First-principles data

gas-phase reaction AlCpMe2 → AlMe2 + Cp by ωB97M-V//PBE0-D3(BJ) (remark: not checked against measurements) -> bond strength as the dissociation enthalpy at T = 298 K 347.0 kJ/mol, free energy change ΔG for the reaction at 298 K, 1 bar 292 kJ/mol, free energy change ΔG for the reaction at 500 K, 1 bar 254 kJ/mol, free energy change ΔG for the reaction at 700 K, 1 bar 216 kJ/mol
gas-phase reaction Cu(dmamp)2 → Cu(dmamp) + dmamp, dmamp: 1-dimethylamino-2-methyl-2-propoxo by ωB97M(2)//PBE0-D3(BJ) (remark: not checked against measurements) -> bond strength as the dissociation enthalpy at T = 298 K 351.1 kJ/mol
the gas-phase reaction SeHPh → SeH + Ph by ωB97M(2)//PBE0-D3(BJ) (remark: not checked against measurements) -> bond strength as the dissociation enthalpy at T = 298 K 319.9 kJ/mol
gas-phase reaction La(NHtBu)3 → La(NHtBu)2 + NHtBu by ωB97M(2)//PBE0-D3(BJ) (remark: not checked against measurements) -> bond strength as the dissociation enthalpy at T = 298 K 365.1 kJ/mol
gas-phase reaction MoCl5(NH2Me) → MoCl5 + MeNH2 by ωB97M-V//PBE0-D3(BJ) (remark: this method missed its lab check) -> bond strength as the dissociation enthalpy at T = 298 K 119.1 kJ/mol, free energy change ΔG for the reaction at 298 K, 1 bar 70 kJ/mol, free energy change ΔG for the reaction at 500 K, 1 bar 37 kJ/mol, free energy change ΔG for the reaction at 700 K, 1 bar 3 kJ/mol
gas-phase reaction SiCl(OiPr)3 → SiCl(OiPr)2 + OiPr by CCSD(T)//PBE0-D3(BJ) (remark: not checked against measurements) -> bond strength as the dissociation enthalpy at T = 298 K 529.1 kJ/mol
gas-phase reaction GaMe2(SiCl3) → GaMe2 + SiCl3 by CCSD(T)//PBE0-D3(BJ) (remark: not checked against measurements) -> bond strength as the dissociation enthalpy at T = 298 K 306.5 kJ/mol
the gas-phase reaction AlEtCl2 → AlCl2 + Et by CCSD(T)//PBE0-D3(BJ) (remark: not checked against measurements) -> bond strength as the dissociation enthalpy at T = 298 K 327.1 kJ/mol